r2SCAN predicts that Y4BiS3 in I4/mmm has a C33 of 211.3 GPa, a C44 of 25.58 GPa, a polycrystalline Poisson's ratio ν (Hill average) of 0.279, a polycrystalline P-wave velocity of 4.939 km s⁻¹, a transverse wave speed cT in a polycrystalline solid of 2.736 km s⁻¹ and a θD from the mean sound velocity of 314.8 K.

PBEsol gives Sc5Cu4Al in P4/mmm a C33 of 127.9 GPa, a C44 of 61.02 GPa, a polycrystalline Poisson's ratio ν (Hill average) of 0.297, a polycrystalline P-wave velocity of 5.558 km s⁻¹, a transverse wave speed cT in a polycrystalline solid of 2.986 km s⁻¹ and a θD from the mean sound velocity of 385.8 K.

r2SCAN predicts that Sc8Si in I4/mmm (in the unit cell of Hf8Si) has a C33 of 98.20 GPa, a C44 of 45.05 GPa, a polycrystalline Poisson's ratio ν (Hill average) of 0.330, a polycrystalline P-wave velocity of 5.962 km s⁻¹, a transverse wave speed cT in a polycrystalline solid of 3.001 km s⁻¹ and a θD from the mean sound velocity of 363.7 K.

PBEsol predicts that ordered Al0.5In0.5S in R-3m has a C33 of 121.4 GPa, a C44 of 14.87 GPa, a polycrystalline Poisson's ratio ν (Hill average) of 0.321, a polycrystalline P-wave velocity of 4.756 km s⁻¹, a transverse wave speed cT in a polycrystalline solid of 2.439 km s⁻¹ and a θD from the mean sound velocity of 300.5 K.

PBEsol gives Ca4Se3 in R-3m a C33 of 74.81 GPa, a C44 of 21.61 GPa, a polycrystalline Poisson's ratio ν (Hill average) of 0.255, a polycrystalline P-wave velocity of 4.608 km s⁻¹, a transverse wave speed cT in a polycrystalline solid of 2.643 km s⁻¹ and a θD from the mean sound velocity of 288.0 K.

HSE06+D3 gives AlPGeS in P3m1 a C33 of 24.33 GPa, a C44 of 5.15 GPa and a polycrystalline Poisson's ratio ν (Hill average) of 0.246.

PBEsol predicts that RbLiGeF6 in P312 has a C33 of 47.56 GPa, a C44 of 15.24 GPa, a polycrystalline Poisson's ratio ν (Hill average) of 0.296, a polycrystalline P-wave velocity of 3.818 km s⁻¹, a transverse wave speed cT in a polycrystalline solid of 2.057 km s⁻¹ and a θD from the mean sound velocity of 274.4 K.

HSE06 gives PtNi2Cu2Al5 in P4mm a C33 of 180.0 GPa, a C44 of 102.7 GPa, a polycrystalline Poisson's ratio ν (Hill average) of 0.318, a polycrystalline P-wave velocity of 5.605 km s⁻¹, a transverse wave speed cT in a polycrystalline solid of 2.897 km s⁻¹ and a θD from the mean sound velocity of 411.9 K.

vdW-DF2 predicts that PdNiSi in P4/nmm has a C33 of 256.2 GPa, a C44 of 54.38 GPa, a polycrystalline Poisson's ratio ν (Hill average) of 0.329, a polycrystalline P-wave velocity of 5.200 km s⁻¹, a transverse wave speed cT in a polycrystalline solid of 2.626 km s⁻¹ and a θD from the mean sound velocity of 363.8 K.

PBEsol predicts that Zr4HfSiN2 in P-6m2 (in the unit cell of Ti4HfSiN2) has a C33 of 484.4 GPa, a C44 of 109.1 GPa, a polycrystalline Poisson's ratio ν (Hill average) of 0.357, a polycrystalline P-wave velocity of 6.843 km s⁻¹, a transverse wave speed cT in a polycrystalline solid of 3.223 km s⁻¹ and a θD from the mean sound velocity of 456.9 K.

r2SCAN+D3(BJ) gives NbS2 (niobium disulfide) in P6_3/mmc (initialized in the P63/mmc phase) a C33 of 53.50 GPa, a C44 of 17.44 GPa and a polycrystalline Poisson's ratio ν (Hill average) of 0.221.

r2SCAN predicts that ScIrPdB2 in I-4m2 (on the lattice of ScIrCoB2) has a C33 of 500.6 GPa, a C44 of 156.9 GPa, a polycrystalline Poisson's ratio ν (Hill average) of 0.284, a polycrystalline P-wave velocity of 7.122 km s⁻¹, a transverse wave speed cT in a polycrystalline solid of 3.909 km s⁻¹ and a θD from the mean sound velocity of 579.1 K.

PBEsol predicts that Hf2MnCdC in P4/mmm has a C33 of 381.8 GPa, a C44 of 89.27 GPa, a max. Γ phonon freq. (computed cell) of 822.5 1/cm, a polycrystalline Poisson's ratio ν (Hill average) of 0.286, a polycrystalline P-wave velocity of 5.070 km s⁻¹ and a transverse wave speed cT in a polycrystalline solid of 2.776 km s⁻¹.

r2SCAN gives MoPd4 in R-3m a C33 of 348.4 GPa, a C44 of 58.23 GPa, a polycrystalline Poisson's ratio ν (Hill average) of 0.380, a polycrystalline P-wave velocity of 4.846 km s⁻¹, a transverse wave speed cT in a polycrystalline solid of 2.130 km s⁻¹ and a θD from the mean sound velocity of 290.4 K.

r2SCAN gives Sc8HfP6 in R-3 (at 1.5 GPa) a C33 of 98.52 GPa, a C44 of 61.88 GPa, a polycrystalline Poisson's ratio ν (Hill average) of 0.246, a polycrystalline P-wave velocity of 6.064 km s⁻¹, a transverse wave speed cT in a polycrystalline solid of 3.521 km s⁻¹ and a θD from the mean sound velocity of 427.5 K.

HSE06 gives TiMo2Al2 in P4/mbm a C33 of 350.5 GPa, a C44 of 132.5 GPa, a polycrystalline Poisson's ratio ν (Hill average) of 0.220, a polycrystalline P-wave velocity of 7.425 km s⁻¹, a transverse wave speed cT in a polycrystalline solid of 4.449 km s⁻¹ and a θD from the mean sound velocity of 590.7 K.